When defect chalcopyrite Ga<sub>2</sub>ZnS<sub>4</sub> [I-4] is calculated with GLLB-SC, the calculated excess of the least direct gap over the band gap in GLLB-SC is 0.00 eV.